crystal & system & functional & remark & adsorption energy for molecular (undissociated) adsorption, negative if favourable [eV] \\
\hline
bare Mo(110) surface & tris(tert-butoxy)(hydroxy)silane adsorbed, 1.12 nm² periodic slab model & RPBE//r2SCAN+rVV10 & not checked against measurements; crowded by its periodic images; the adsorbed molecule has a nearly broken bond & 1.44 \\
amorphous SiO2 with 4.1 OH per nm² & RuO4 adsorbed on a full inhibitor layer of (dimethylamino)trimethylsilane (bound by SiMe3(NMe2) + H* → SiC3H9* + C2H7N; 2.8 per nm²), 1.45 nm² cell & r2SCAN+rVV10 & not checked against measurements; one patch of a glass that a learned potential made; the slab has a lower form & -0.45 \\
clean TiN(100) & methanesulfonic acid adsorbed, 1.16 nm² periodic slab model & optB88-vdW//r2SCAN+rVV10 & not checked against measurements & -0.92 \\
bare Ru(0001) surface & tetrakis(dimethylamido)hafnium adsorbed on a full inhibitor layer of pyridine (bound by pyridine → pyridine*; 2.5 per nm²), 1.57 nm² periodic slab model & optB88-vdW//r2SCAN+rVV10 & not checked against measurements & -1.05 \\
hydroxylated m-ZrO₂(1̄11) with 4.5 bridging OH/nm² & Mo(C6H6)2 adsorbed, 1.33 nm² periodic slab model & r2SCAN+rVV10 & not checked against measurements; a structure isn't fully relaxed & -0.92 \\
bare W(110) & TaCl5 adsorbed on a full inhibitor layer of butanethiol (bound by BuSH → C4H9* + S* + ½ H2; 2.7 per nm²), less one molecule per cell,, 1.48 nm² cell & r2SCAN+rVV10 & not checked against measurements & -3.41 \\
a-Si₃N₄ slab terminated by NH₂ (4.3 nm⁻²) and NH (4.3 nm⁻²) & HfI4 adsorbed on a full inhibitor layer of acetylacetone (enol) (bound by Hacac + NH2* → C5H7O2* + NH3; 3.4 per nm²), 1.16 nm² periodic slab model & optB88-vdW//r2SCAN+rVV10 & not checked against measurements; one patch of a glass that a learned potential made; the slab has a lower form & -1.57 \\
bare Cu(111) surface & H2 adsorbed on a full inhibitor layer of ethanol (bound by EtOH → C2H5O* + ½ H2; 4.7 per nm²), 1.48 nm² periodic slab model & rev-vdW-DF2//r2SCAN+rVV10 & r2SCAN+rVV10 missed its lab check on layers' densities and losses & -0.04 \\
amorphous Al₂O₃ film surface with an areal OH density of 7.2/nm² & (1-ethyl-1,4-cyclohexadiene)(ethylbenzene)ruthenium adsorbed, 1.11 nm² periodic slab model & optB88-vdW//r2SCAN+rVV10 & not checked against measurements; one patch of a glass that a learned potential made; the slab has a lower form & -1.43 \\
amorphous HfO₂ film surface with an areal OH density of 6.7/nm² & TiCl4 adsorbed, 1.19 nm² periodic slab model & HSE06-D3(BJ)//r2SCAN+rVV10 & not checked against measurements; includes a surface proton's move; one patch of a glass that a learned potential made; the adsorbed molecule has a nearly broken bond & -2.45 \\
bare (001) face of TiSi₂ in the C54 structure (Strukturbericht notation) & MoCl5 adsorbed on a full inhibitor layer of acetic acid (bound by AcOH → C2H3O2* + H*; 3.2 per nm²), less one molecule per cell,, 1.57 nm² periodic slab model & rev-vdW-DF2//r2SCAN+rVV10 & not checked against measurements; the slab has a lower form & -3.77 \\
AlN(0001) fully covered by NH₂ and NH₃ in a 3:1 ratio, one per top Al site & 3-hexyne adsorbed, 1.00 nm² periodic slab model & ωB97M-V//r2SCAN+rVV10 & not checked against measurements; the polar slab has an unscreened field & -0.60 \\
amorphous Ta₂O₅ film surface with an areal OH density of 4.7/nm² & RuO4 adsorbed, 1.27 nm² periodic slab model & r2SCAN+rVV10 & not checked against measurements; one patch of a glass that a learned potential made; the slab has a lower form & -0.76 \\
bare Co(0001) surface & MoO2Cl2 adsorbed on a full inhibitor layer of acetylacetone (enol) (bound by Hacac → C5H7O2* + ½ H2; 2.7 per nm²), less one molecule per cell,, 1.47 nm² periodic slab model & r2SCAN+rVV10 & not checked against measurements & -2.51 \\